First-principles data

We ran r2SCAN ΔSCF on r2SCAN+rVV10 geometries on an N atom (bonded to 2 C and Si) of intact adsorbed SiH(NMe2)3 on bare amorphous InGaZnO4 substrate (adsorbed at a surface density of 0.86 × 10¹⁴ per cm²) (remark: its lab check passed, but had no case like this; one small patch, and a learned potential made the glass; at best metastable, as a reacted form is lower; a bond of the surface opens) and found that its N 1s XPS binding energy referred to the vacuum level of the surface before adsorption and calibrated to a single measured peak is 404.13 eV.

We ran HSE06 hybrid DFT on an O vacancy with 2 N in place of 2 O beside it near the interface of amorphous Al2O3 on amorphous InGaZnO4 (0.7 Å into the amorphous InGaZnO4 from interface 2) (remark: one site in one model; shallow levels aren't counted; the defect moves or rebonds away from this site; includes a wider rearrangement of the stack) and found that its equilibrium trap charge state with E_F at E_v of a-InGaZnO4 is 4 e and its stable charge state with the Fermi level at the conduction band minimum of a-InGaZnO4 is 0.00 e.

When diffusion of subsurface H toward the Cu(100) surface (θ_H = 1.7 nm⁻², IS: lowest subsurface minimum at depth ≤ 2.15 Å, FS: lowest on-surface minimum) is calculated with RPBE on rescaled rev-vdW-DF2 geometries, the zero-point-exclusive overall barrier height is 0.30 eV.

We ran DFT (PBEsol) on N at the coincidence boundary between Ir (111) and TiN (001) (interfacial solute density of one atom per 1.02 nm², 16:11 surface cells in coincidence at 4.3°, TiN side strained by 3.6% and 0.3%) (remark: the same calculation in r2SCAN missed its lab check; an idealized interface, with no sites tried inside the TiN) and found that its Rice-Wang strengthening energy per solute atom (positive = strengthening, negative = embrittling), solute remaining on the Ir surface is -1.04 eV.

When Si(OEt)4 adsorbed on bare C54-TiSi2(001) (coverage 0.64 per nm², intact) is calculated with optB88-vdW (remark: the thin slab distorts; the surface is metastable, as it has a lower form), the shortest bond from adsorbate O to surface Ti is 2.02 angstrom.

We ran dielectric-dependent range-separated hybrid r2SCAN on Fe on S's site in free-standing monolayer 2H-WS2 and found that its stable defect charge q (E_F = midgap) is 0.00 e, its most positive stable charge state is 1 e and its minimum stable charge state is -1 e.

We ran RPBE ΔSCF on r2SCAN+rVV10 geometries on an N atom (in C10H24MoN3; bonded to 2 C and Mo) of reacted Mo(NtBu)2(NMe2)2 (split into C10H24MoN3 (on Mo) and C2H6N (on Mo)) on uncovered (110) face of molybdenum (adsorbed at a surface density of 0.65 × 10¹⁴ per cm²) (remark: not checked against measurements; other products may be lower) and found that its core-level N 1s binding-energy shift (relative to N bonded to 2 C and Mo in gaseous Mo(NtBu)2(NMe2)2, after adding the adsorbate-free surface's work function) is -0.54 eV.

When the reaction [C4H9O3P]H* + Hf(OtBu)4 → [C4H9O3P]Hf(OtBu)3* + tBuOH (Hf(OtBu)4 = tetrakis(tert-butoxo)hafnium) at a full inhibitor layer of butylphosphonic acid (bound by BuPO3H2 + OH* → PC4H10O3* + H2O; 3.4 per nm²), less one molecule per cell, on a-SiO2 (4.1 OH/nm²) (cell footprint 1.45 nm², gas pressure set to 10 Pa) is calculated with transition-state theory on rev-vdW-DF2//r2SCAN+rVV10 (remark: not checked against measurements; a chelated product may be lower; an upper limit; one patch of a glass that a learned potential made; the slab has a lower form; with estimated vibrations), the log10 of the net rate per site in s⁻¹ at 150 °C, ignoring competing reactions is 4.1, the log10 of the net rate per site in s⁻¹ at 250 °C, ignoring competing reactions is 4.0 and the log10 of the net rate per site in s⁻¹ at 350 °C, ignoring competing reactions is 3.9.

We ran PBEsol ΔSCF on r2SCAN+rVV10 geometries on a C atom (bonded to 3 H and N; C-N 1.50 Å; one of 4 alike) of intact adsorbed SiH(NMe2)3 on bare AlN(10-10) (coverage 1.08 per nm²) (remark: not checked against measurements; at best metastable, as a reacted form is lower) and found that its C 1s CLS (ref.: C bonded to 3 H and N in SiH(NMe2)3 gas) is 0.20 eV.

When H at an interstitial site in amorphous In-Ga oxide (In:Ga = 3:1 at. ratio) (simulation cell of 180 atoms, sample ID 8) is calculated with HSE06 (relaxed in HSE06) (remark: a learned potential made the glass; not checked against measurements; the RPA puts such levels lower in energy), the E_c − E(+1/-1) between the ground-state sites of the two charge states (q = -1: hydride only) is -1.40 eV and the defect level +1/-1 below E_C (positive = below the CBM), with each charge state at its minimum-energy site is -0.77 eV.

We ran harmonic transition-state theory on r2SCAN+rVV10//rev-vdW-DF2 on the reaction Co(tmeda)Cl* → Co(tmeda)* + Cl* on Co/Si-terminated CoSi(100) (tmeda: tetramethylethylenediamine) (remark: the same calculation in rev-vdW-DF2 missed its lab check on barriers; the slab's lower magnetic state isn't used) and found that its log10 k_fwd (s⁻¹) at 200 °C is 8.6, its log10 k_fwd (s⁻¹) at 300 °C is 9.6, its log10 k_fwd (s⁻¹) at 400 °C is 10.1 and its log10 of the backward rate constant in site⁻¹ s⁻¹ at 300 °C and unit coverages is 13.0.

When CrP2 in C2/m (r2SCAN structure, axes b < c < a) is calculated with DFT (PBEsol), the v_F (Fermi-surface average) is 3.41 ×10⁵ m/s.